Simulation summary

[PBEsol] Na₃Ba₃As₂Bi (P-62m, no. 189) (remark: without LO-TO splitting): highest Γ-point phonon frequency = 184 1/cm